| Crystal | Case | Functional | Fraction of incident light absorbed by the unsupported film at 193 nm [%] |
|---|---|---|---|
| Rb2AuCuTe2 | film, in (100) orientation,, ≈8-Å-thick layer with the outermost Rb substituted by K, indices in the ordered crystal's lattice basis | HISS | 12.37 |